Computed values

| Compound | Space group | System | Functional | Remark | Result |
|---|---|---|---|---|---|
| a-GaZnO (Ga:Zn = 1:1) | - | O atom (bonded to 2 Ga and 2 Zn; 2.94 Å from the defect) at an O vacancy holding one H (charge +1; as H on metal; the missing O was bonded to 1 Ga and 2 Zn; nearest metals Zn at 1.7 Å, Zn at 2.0 Å, Ga at 2.9 Å, Ga at 3.0 Å and Ga at 3.4 Å) | HSE06 on r²SCAN geometries | such values missed their lab check; a learned potential made the glass | electric quadrupole coupling constant C_Q of the O-17 nucleus 3.43 MHz |
| monoclinic HfO2(001)/amorphous SiO2 stack | - | Hf atom (bonded to 6 O at 2.04 to 2.37 Å; 2.1 Å from the defect's centre; 1.5 Å into the monoclinic HfO2 from the interface) at an O vacancy (charge -2; 3.4 Å into the monoclinic HfO2 from the interface) in a stack | HSE06 ΔSCF | atoms' shifts narrowly missed their lab check; one small model of the interface; the frozen core made Hf's shifts 21% too large in test molecules | Hf 4f chemical shift relative to the same atom in the absence of the defect -2.09 eV |
| baddeleyite-type hafnium oxide | - | H_{i}–In_{Hf} pair, spin-polarized, total moment 1 μB at charge state +1 and 0 μB at charge state 0 | HSE06 | from an extrapolated curve; such values missed their lab check | Franck–Condon relaxation energy in charge state +1 after a vertical transition from charge state 0 1.17 eV; Huang–Rhys factor S for relaxation in charge state +1 from the geometry of charge state 0 35 |
| a-InZnO (In:Zn = 1:3) | - | interstitial H (charge -1; with two electrons trapped on metals) | r2SCAN | not checked against measurements; a learned potential made the glass; without the cell's charged background, about 0.2 eV higher per unit of positive charge; with the core hole its sign may differ; most sites may ionize in a larger cell; most sites include a lasting rearrangement of the glass; most sites are probably less stable than at charge +1 | defect-induced change in the average initial-state 1s binding energy of the same non-hydroxyl oxygen atoms within 4 Å of the defect (mean across 29 sites) -0.07 eV; ΔBE(O 1s) (initial state, with defect minus without for the same atoms, mean over non-OH O at r ≤ 4 Å from the defect, min over 29 sites) -0.25 eV; ΔBE(O 1s) (initial state, with defect minus without for the same atoms, mean over non-OH O at r ≤ 4 Å from the defect, max over 29 sites) 0.16 eV |
| the reaction HI* → H* + I* on Si-terminated Mo5Si3(110) | - | - | optB88-vdW//rev-vdW-DF2 | not checked against measurements | ΔrE for separately adsorbed species -2.03 eV |
| OH/H2O-terminated AlN(0001) (3:1, one adsorbate on each top Al atom) | - | C atom (in C8H26HfN4; bonded to 3 H and N; one of 8 alike) of reacted Hf(NMe2)4 (turned into C8H26HfN4 (with H2 from the slab, on O)), coverage = 1.00/nm2 | PBEsol ΔSCF on r²SCAN+rVV10 geometries | its lab check passed, but had no case like this; the slab has an unscreened polarization field; the surface is metastable, as it has a lower form; the slab's own field lowers the top's lines by roughly 0.55 eV against the substrate's; other products may be lower | EB(C 1s) (adsorbate-free surface E_vac = 0, calibrated to one experimental line) 291.47 eV |
| alpha-Al2O3 | R-3c | Bi on Al's site, net spin 1 μB at charge +1 and 0 μB at charge 0 | DD-r²SCAN | such values missed their lab check | Franck–Condon relaxation energy in charge state +1 after a vertical transition from charge state 0 1.23 eV; Huang–Rhys factor S for relaxation in charge state +1 from the geometry of charge state 0 25; effective phonon energy ħΩ in charge state +1, along the +1/0 configuration coordinate 39 meV; Franck–Condon relaxation energy in charge state 0 after a vertical transition from charge state +1 1.34 eV; Huang–Rhys factor S for relaxation in charge state 0 from the geometry of charge state +1 27; effective phonon energy ħΩ in charge state 0, along the +1/0 configuration coordinate 40 meV |
| first intermediate on the Si–N cleavage pathway for H2F3⁻ attack on the SiN_x model cluster Si(NH2)2(OH)-NH2 in water | - | 3 further explicit waters, etchant at 1 mol/L, associative path; at this point: adduct | ωB97M-V/SMD//B3LYP-D4 | - | Wiberg bond index of the Si–N bond to the leaving group 0.81; partial charge on the central Si from IAO population analysis 1.81 e; leaving-nitrogen IAO charge -1.05 e; WBI of the newly formed Si–F bond 0.49 |
| aqueous cleavage of the Si-H bond of Si-H at a corner of a ten-atom cage cut from silicon and capped with H, as on a (111) face (a cluster model of silicon) by water (helped by H3PO4) | - | 3 additional explicit water molecules, 1 M etchant, associative mechanism | LC-ωPBE-D3(BJ)/SMD//B3LYP-D4 | this method missed its lab check | Gibbs free energy barrier at 25 °C (largest rise from the reactants or any preceding minimum) 162.6 kJ/mol; log10 of the Eyring rate constant per bond (s⁻¹) at 25 °C and 1 M etchant -15.7 |
| reaction Ir(CH2CHCHCH2)(Cp)* → Ir(CH2CHCCH2)(Cp)* + H* on Ir(111) precovered with 5.6 CO per nm² | - | 1.61 nm² surface supercell | rev-vdW-DF2 | this method missed its lab check on clean surfaces' barriers; the barrier may be too low, as DFT didn't follow the whole path; any barrier to entering the layer is left out; the saddle is mainly another motion than the bond's breaking | energy of the activated complex relative to the reactant in the gas phase -0.70 eV |
| clean InP(001)-2×4 with mixed dimers | - | reaction H2Se(g) → SeH* + H* (dissociative adsorption; SeH goes to the In atom and H to the P atom) at the two atoms of one dimer (bare In and bare P), 2.77 nm² cell | transition-state theory on r²SCAN+rVV10 | this method missed its lab check on barriers | log_10 r for barrier crossing from the gas phase (r in s⁻¹ per unoccupied site, p = 1 Torr, T = 550 °C) 4.5; log_10 r for barrier crossing from the gas phase (r in s⁻¹ per unoccupied site, p = 1 Torr, T = 700 °C) 4.2; log10(kf/s⁻¹) at 400 °C starting from the adsorbed pre-reaction complex 11.0; log10(kf/s⁻¹) at 550 °C starting from the adsorbed pre-reaction complex 11.1; log10(kf/s⁻¹) at 700 °C starting from the adsorbed pre-reaction complex 11.2 |
| NiSi (nickel monosilicide) | Pnma, orthorhombic | random substitution of silicon by hafnium, 12.0 defects per 100 lattice sites, i.e. 24% of the Si sublattice | PBEsol | the lattice partly rebuilt itself on relaxing; a cell changed shape, which a film might not allow; not fully relaxed | shortest Hf–Hf distance 2.92 Å; minimum interatomic distance r_min for Hf-Si pairs 2.62 Å; minimum interatomic distance r_min for Hf-Ni pairs 2.43 Å; shortest Si–Si distance 2.40 Å; minimum interatomic distance r_min for Si-Ni pairs 2.15 Å; shortest Ni–Ni distance 2.26 Å |
| gaseous CoF(CO) | - | name: carbonylfluorocobalt | binary-encounter-Bethe (BEB) theory on Hartree-Fock orbitals with an ωB97M-V threshold | not checked against measurements | total EI cross section (10 eV) 0.0127 Å²; total EI cross section (12 eV) 0.124 Å²; total EI cross section (15 eV) 0.378 Å² |
| HfO2/SiO2/Si(001) | - | Si atom (bonded to 1 F at 1.60 Å, 1 O at 1.62 Å and 2 Si at 2.33 to 2.34 Å; bonded to the added F; 0.5 Å into the Si from the Si/SiO2 interface at the channel's lower face) at a Si dangling bond (backed by two Si and one O) with added F (charge 0; 0.1 Å into the amorphous SiO2 from the Si/SiO2 interface at the channel's lower face) in a stack | r²SCAN ΔSCF on HSE06 geometries | atoms' shifts narrowly missed their lab check; one small model of the interface; the frozen core made Si's shifts 12% too large in test molecules | Si 2p XPS chemical shift from the mean binding energy inside the defect-free silicon 1.95 eV |
| intermediate in the aqueous cleavage of the Si-C bond of Si(OH)F2-CH2SiH3 (a cluster model of SiC or SiCO) by water (helped by NH3) | - | 3 further explicit waters, etchant at 1 mol/L, associative path; at this point: adduct | B3LYP-D4/C-PCM | - | Si–C distance to the leaving group 1.873 Å |
| amorphous-phase InGaZnO4 | - | In atom (bonded to 6 O; 2.49 Å from the defect) at interstitial H (charge +1; as a hydroxyl; nearest metals Ga at 2.3 Å, In at 2.5 Å, Zn at 2.5 Å, In at 2.8 Å and In at 3.4 Å) | HSE06 on r²SCAN geometries | such values missed their lab check, which had only other elements; a learned potential made the glass; includes a lasting rearrangement of the glass; the sign means little, as η is near 1 | ¹¹⁵In quadrupolar coupling constant C_Q 250 MHz |